{"formula": "BaZrN2", "sg": "#129", "case": "interstitial Ba", "xc": "HSE", "remark": "further charges may be stable", "trap level Et − Ev (+1/+2) [eV]": 2.05, "trap depth Ec − Et (+1/+2) [eV]": 0.02, "trap level Et − Ev (0/+1) [eV]": 2.07, "trap depth Ec − Et (0/+1) [eV]": 0.00}
{"formula": "CaCuN", "sg": "#131", "case": "Cu-site Co", "xc": "HSE", "trap level Et − Ev (0/+1) [eV]": 0.43, "trap depth Ec − Et (0/+1) [eV]": 0.96}
{"formula": "Y3CuGeSe7", "sg": "P63", "case": "Y on Cu's site", "xc": "r2SCAN with HSE06 band edges", "remark": "further charges may be stable", "trap level Et − Ev (0/+2) [eV]": 1.87, "trap depth Ec − Et (0/+2) [eV]": 0.19}
{"formula": "BaTi4O9", "sg": "Pmmn", "case": "Cl on O's site, site 4e at 0.25 0.6 0.94", "xc": "HSE", "remark": "further charges may be stable", "trap level Et − Ev (0/+1) [eV]": 3.80, "trap depth Ec − Et (0/+1) [eV]": 0.66}
{"formula": "AlN", "case": "complex of N-site O and Al-site Si", "xc": "PBE0", "remark": "at or just beyond a band edge in HSE06", "trap level Et − Ev (-2/-1) [eV]": 6.07, "trap depth Ec − Et (-2/-1) [eV]": 0.25}
{"formula": "MgSO4", "sg": "Pnma", "case": "Li on Mg's site", "xc": "DD-RSH-CAM", "remark": "further charges may be stable", "trap level Et − Ev (-1/0) [eV]": 2.74, "trap depth Ec − Et (-1/0) [eV]": 8.10}
{"formula": "CoAsS", "sg": "#31", "case": "S-site Cl", "xc": "r2SCAN with HSE06 band edges", "remark": "further charges may be stable", "trap level Et − Ev (0/+1) [eV]": 0.80, "trap depth Ec − Et (0/+1) [eV]": 0.02}
{"formula": "HfZrO4", "sg": "Pc", "case": "La on Hf's site next to Y on Hf's site, an ordered alloy", "xc": "HSE", "trap level Et − Ev (-2/0) [eV]": 1.16, "trap depth Ec − Et (-2/0) [eV]": 4.42}